Simulation summary

PtPdTe4 [C2/m] by PBEsol → calculated energy gap 0.00 eV
orthorhombic NbRuP [Pnma], (010) face, 7.4 Å slab by HSE06 → calculated energy gap 0.00 eV
tetragonal MoCu [P4/mmm], (110) face, 3.6 Å slab by HISS → calculated energy gap 0.00 eV
orthorhombic ZrGeSSe3 [Cmc2_1] by rev-vdW-DF2 → calculated energy gap 0.68 eV
HfIn2, (010)-cut slab, t ≈ 14 Å, outermost In atoms replaced with Cd by r2SCAN → calculated energy gap 0.00 eV
rhombohedral InAl2BAs4 [R3m] by LDA → calculated energy gap 0.00 eV
monoclinic Ga4SiO8 [C2/m] by HISS → calculated energy gap 5.78 eV
orthorhombic RuCo2Rh3Al6 [Pmm2] by HISS → calculated energy gap 0.00 eV
tetragonal Nb2Rh2In [I4/mmm] by HISS (remark: doubtful: it relaxed to a cell whose proportions differ from the given one's by over 8%) → calculated energy gap 0.00 eV
hexagonal Ti2VC [P6_3/mmc], (11-20) face, 7.3 Å slab by HSEsol → calculated energy gap 0.00 eV
V2W, (10-10)-cut slab, parent-cubic {211} orientation, thickness of about 11 Å, with replacement of the outermost vanadium by niobium by PBEsol+DMFT → calculated energy gap 0.00 eV
trigonal Ta2W [P-3m1], (10-11) face, 9.2 Å slab by PBEsol → calculated energy gap 0.00 eV